Computed values

CoHoC (P42/mmc, No. 131); r2SCAN; elastic constant C11 349 GPa; elastic constant C12 42.9 GPa; elastic constant C13 70.7 GPa; elastic constant C33 219 GPa; elastic constant C44 52.1 GPa; elastic constant C66 37.9 GPa
Ru2TaIn (P4/mmm); r2SCAN; magnitude of the Ta quadrupole coupling constant 691 MHz; highest ν_NQR(Ta) 148 MHz; principal component of the electric field gradient at the indium site 4.39 ×10²¹ V/m²; electric field gradient asymmetry η at the indium nucleus 0.00; magnitude of the In quadrupole coupling constant 82.0 MHz; highest ν_NQR(In) 13.7 MHz
CuBiCsF6 (P1, No. 1); HSE06; calculated smallest direct band-gap energy Eg,dir 5.01 eV; calculated electronic band gap Eg with SOC included 4.89 eV
lautarite Ca(IO3)2 (P21/c); r2SCAN; average Bader volume per Ca atom 12.0 Å^3; average Bader volume per I atom 17.3 Å^3; average Bader volume per O atom 15.9 Å^3
Ga2BaGe2O8 (P21/c, No. 14); r2SCAN; elastic constant C44 34.7 GPa; elastic constant C55 23.2 GPa; elastic constant C66 34.0 GPa; elastic constant C15 -1.4 GPa; elastic constant C25 -0.8 GPa; elastic constant C35 2.1 GPa
Pt9Pd2Ti (P4/mmm, No. 123); r2SCAN; average Bader volume per Ti atom 8.6 Å^3; average Bader volume per Pd atom 13.7 Å^3; average Bader volume per Pt atom 16.2 Å^3
Cu8O7 (I-4m2); r²SCAN+U; spin polarization at the Fermi level -100 %
Al3O7P (R3m, No. 160); r2SCAN; formation energy per atom -3.0 eV per atom
RbGdFeO3 (P21/m); r²SCAN+U; spacing between the uppermost valence band and the next one of like spin 0.16 eV
YVFe4 (F-43m); r2SCAN; atomic volume 15 Å3/atom
Ag2CrS2F (P-3m1); HSE06; calculated electronic band gap 1.6 eV
ZrHg2S2 (P-3m1, No. 164); r²SCAN+rVV10; electron band mass 0.44 mₑ